{"formula": "YPtAl intermetallic", "sg": "P-62m", "case": "on the lattice of YPtIn", "xc": "r²SCAN", "average nearest-neighbor distance ⟨d_NN⟩ [angstrom]": 2.845, "average Al-site bond length (4 nearest neighbors) [angstrom]": 2.816}
{"formula": "In2Al2PSbAs2", "sg": "C2", "case": "on the lattice of In2Ga2PSbAs2", "xc": "GGA-PBE", "average nearest-neighbor distance ⟨d_NN⟩ [angstrom]": 2.511, "average Al-site bond length (4 nearest neighbors) [angstrom]": 2.521}
{"formula": "Ru6GeSi2", "sg": "P-62m", "case": "on the lattice of Pt6GeSi2", "xc": "GGA-PBE", "average nearest-neighbor distance ⟨d_NN⟩ [angstrom]": 2.542, "Ru-site bond distance averaged over the first neighbor shell [angstrom]": 2.784}
{"formula": "rhombohedral potassium niobium oxide", "case": "+1% uniaxial strain along [11-20], other dimensions held", "xc": "GGA-PBE", "average nearest-neighbor distance ⟨d_NN⟩ [angstrom]": 2.067, "shortest Nb–neighbor distance in the first coordination shell [angstrom]": 1.888, "distance from Nb to its farthest first-shell neighbor [angstrom]": 1.897}
{"formula": "YO", "sg": "F-43m", "case": "+2% biaxial strain in the (110) plane, other dimensions held", "xc": "GGA-PBEsol", "average nearest-neighbor distance ⟨d_NN⟩ [angstrom]": 2.282, "shortest O–neighbor distance in the first coordination shell [angstrom]": 2.282, "distance from O to its farthest first-shell neighbor [angstrom]": 2.292}
{"formula": "scandium gallium nitride (Sc3Ga2N5)", "sg": "C2/m", "case": "-2.25% biaxial strain in the (001) plane, other dimensions held", "xc": "GGA-PBEsol", "average nearest-neighbor distance ⟨d_NN⟩ [angstrom]": 2.077, "shortest Ga–neighbor distance in the first coordination shell [angstrom]": 2.029, "distance from Ga to its farthest first-shell neighbor [angstrom]": 2.212}
{"formula": "Si6C5Ge", "sg": "Cm", "case": "-4.5% biaxial strain in the (010) plane, other dimensions held", "xc": "GGA-PBEsol", "average nearest-neighbor distance ⟨d_NN⟩ [angstrom]": 1.871, "shortest Si–neighbor distance in the first coordination shell [angstrom]": 1.800, "distance from Si to its farthest first-shell neighbor [angstrom]": 2.200}
{"formula": "ScAsSe2Te", "case": "freestanding sheet", "xc": "GGA-PBEsol", "average nearest-neighbor distance ⟨d_NN⟩ [angstrom]": 2.716, "vertical height h between the lowest and highest atoms [angstrom]": 6.509, "unit cell dimension a [angstrom]": 3.850, "average As-site bond length (6 nearest neighbors) [angstrom]": 2.727}
{"formula": "elemental silver", "xc": "GGA-PBE", "remark": "doubtful", "average nearest-neighbor distance ⟨d_NN⟩ [angstrom]": 2.933}
{"formula": "YGa3", "sg": "Pm-3m", "case": "on the lattice of ScGa3", "xc": "r²SCAN", "average nearest-neighbor distance ⟨d_NN⟩ [angstrom]": 2.887, "average Y-site bond length (12 nearest neighbors) [angstrom]": 2.887}
{"formula": "GaAl2", "sg": "P-3m1", "case": "+2.4% biaxial strain in the (0001) plane, other dimensions held", "xc": "GGA-PBEsol", "average nearest-neighbor distance ⟨d_NN⟩ [angstrom]": 2.879}
{"formula": "Al2AsPO8", "sg": "I-4", "case": "+2.4% biaxial strain in the (001) plane, other dimensions held", "xc": "GGA-PBEsol", "average nearest-neighbor distance ⟨d_NN⟩ [angstrom]": 1.636, "shortest P–neighbor distance in the first coordination shell [angstrom]": 1.534, "distance from P to its farthest first-shell neighbor [angstrom]": 1.535}
{"formula": "R8 silicon", "sg": "R-3", "case": "+1% uniaxial strain along [0001], other dimensions held", "xc": "GGA-PBE", "average nearest-neighbor distance ⟨d_NN⟩ [angstrom]": 2.371, "shortest Si–neighbor distance in the first coordination shell [angstrom]": 2.365, "distance from Si to its farthest first-shell neighbor [angstrom]": 2.427}
{"formula": "sodium aluminum telluride (NaAlTe2)", "sg": "Amm2", "case": "on the lattice of AgAlTe2", "xc": "PBE+D3(BJ)", "average nearest-neighbor distance ⟨d_NN⟩ [angstrom]": 2.755, "average Na-site bond length (5 nearest neighbors) [angstrom]": 2.855}
{"formula": "TaNb2P3", "sg": "Cm", "case": "+3% shear strain between [001] and [010]", "xc": "GGA-PBEsol", "average nearest-neighbor distance ⟨d_NN⟩ [angstrom]": 2.489, "shortest Ta–neighbor distance in the first coordination shell [angstrom]": 2.490, "distance from Ta to its farthest first-shell neighbor [angstrom]": 2.559}
{"formula": "SrPb intermetallic", "sg": "Cmcm", "case": "+2% uniaxial strain along [100], other dimensions held", "xc": "GGA-PBEsol", "average nearest-neighbor distance ⟨d_NN⟩ [angstrom]": 3.265, "shortest Sr–neighbor distance in the first coordination shell [angstrom]": 3.436, "distance from Sr to its farthest first-shell neighbor [angstrom]": 3.988}
{"formula": "barium lead tin oxide (BaPbSn2O6)", "sg": "P4/mmm", "case": "+3.6% shear strain between [100] and [001]", "xc": "GGA-PBEsol", "average nearest-neighbor distance ⟨d_NN⟩ [angstrom]": 2.208, "shortest Ba–neighbor distance in the first coordination shell [angstrom]": 2.885, "distance from Ba to its farthest first-shell neighbor [angstrom]": 2.951}
{"formula": "Cu3In", "sg": "Pm-3m", "case": "on the lattice of Cu3Ge", "xc": "GGA-PBE", "average nearest-neighbor distance ⟨d_NN⟩ [angstrom]": 2.635, "average In-site bond length (12 nearest neighbors) [angstrom]": 2.635}
{"formula": "cesium bismuth niobium bromide (Cs4BiNbBr12)", "sg": "R-3m", "case": "on the lattice of Cs4BiNbI12", "xc": "GGA-PBE", "average nearest-neighbor distance ⟨d_NN⟩ [angstrom]": 2.942, "Br-site bond distance averaged over the first neighbor shell [angstrom]": 2.726}
{"formula": "trinickel aluminide", "sg": "Pm-3m", "case": "on the lattice of Ni3Sb", "xc": "GGA-PBEsol", "average nearest-neighbor distance ⟨d_NN⟩ [angstrom]": 2.603, "average Al-site bond length (12 nearest neighbors) [angstrom]": 2.603}
{"formula": "Mg2CdZnS4", "sg": "P3m1", "case": "on the lattice of Mg2CdZnSe4", "xc": "GGA-PBEsol", "average nearest-neighbor distance ⟨d_NN⟩ [angstrom]": 2.521, "average S-site bond length (4 nearest neighbors) [angstrom]": 2.557}
{"formula": "NaH2AlCO5", "sg": "Imma", "case": "+2% uniaxial strain along [001], other dimensions held", "xc": "GGA-PBEsol", "average nearest-neighbor distance ⟨d_NN⟩ [angstrom]": 1.346, "shortest Na–neighbor distance in the first coordination shell [angstrom]": 2.408, "distance from Na to its farthest first-shell neighbor [angstrom]": 2.464}
{"formula": "Co3Pt3Al2 intermetallic", "sg": "Fmmm", "case": "on the lattice of Co3Au3Al2", "xc": "GGA-PBEsol", "average nearest-neighbor distance ⟨d_NN⟩ [angstrom]": 2.666, "average Pt-site bond length (12 nearest neighbors) [angstrom]": 2.678}
{"formula": "cotunnite (lead dichloride)", "case": "+1.6% uniaxial strain along [100], other dimensions held", "xc": "GGA-PBEsol", "average nearest-neighbor distance ⟨d_NN⟩ [angstrom]": 2.840, "shortest Cl–neighbor distance in the first coordination shell [angstrom]": 2.817, "distance from Cl to its farthest first-shell neighbor [angstrom]": 3.107}
{"formula": "SnGe3Si2N8", "sg": "Pm", "case": "+2.25% shear strain between [001] and [010]", "xc": "GGA-PBEsol", "average nearest-neighbor distance ⟨d_NN⟩ [angstrom]": 1.801, "shortest Sn–neighbor distance in the first coordination shell [angstrom]": 1.953, "distance from Sn to its farthest first-shell neighbor [angstrom]": 2.036}
{"formula": "cubic CsO4Cl", "sg": "F-43m", "case": "+1% uniaxial strain along [110], other dimensions held", "xc": "GGA-PBE", "average nearest-neighbor distance ⟨d_NN⟩ [angstrom]": 1.791, "shortest Cl–neighbor distance in the first coordination shell [angstrom]": 1.466, "distance from Cl to its farthest first-shell neighbor [angstrom]": 1.467}
{"formula": "rhombohedral RbGeI3", "sg": "R3m", "case": "+3% biaxial strain in the (10-10) plane", "xc": "GGA-PBEsol", "remark": "doubtful: the k-mesh, or the interpolation on it, may be too coarse", "average nearest-neighbor distance ⟨d_NN⟩ [angstrom]": 3.026, "shortest I–neighbor distance in the first coordination shell [angstrom]": 2.794, "distance from I to its farthest first-shell neighbor [angstrom]": 3.126}
{"formula": "Heusler InNi2Mg", "sg": "Fm-3m", "case": "+1.5% biaxial strain in the (001) plane, other dimensions held", "xc": "GGA-PBE", "average nearest-neighbor distance ⟨d_NN⟩ [angstrom]": 2.706, "shortest In–neighbor distance in the first coordination shell [angstrom]": 2.706, "distance from In to its farthest first-shell neighbor [angstrom]": 2.706}
{"formula": "Cd5SeTe4", "sg": "R3m", "case": "+1.6% biaxial strain in the (0001) plane, other dimensions held", "xc": "GGA-PBEsol", "average nearest-neighbor distance ⟨d_NN⟩ [angstrom]": 2.786, "shortest Te–neighbor distance in the first coordination shell [angstrom]": 2.826, "distance from Te to its farthest first-shell neighbor [angstrom]": 2.837}
{"formula": "KO3Cl", "sg": "Pnma", "case": "+2.25% shear strain between [001] and [100]", "xc": "r²SCAN", "average nearest-neighbor distance ⟨d_NN⟩ [angstrom]": 1.750, "shortest Cl–neighbor distance in the first coordination shell [angstrom]": 1.489, "distance from Cl to its farthest first-shell neighbor [angstrom]": 1.491}
{"formula": "ScVNb2O8", "sg": "C222", "case": "on the lattice of ScAlNb2O8", "xc": "r²SCAN", "average nearest-neighbor distance ⟨d_NN⟩ [angstrom]": 1.968, "average V-site bond length (6 nearest neighbors) [angstrom]": 1.994}
{"formula": "cubic zirconium monocarbide", "case": "+2.4% biaxial strain in the (110) plane, other dimensions held", "xc": "r²SCAN", "average nearest-neighbor distance ⟨d_NN⟩ [angstrom]": 2.385, "shortest C–neighbor distance in the first coordination shell [angstrom]": 2.385, "distance from C to its farthest first-shell neighbor [angstrom]": 2.413}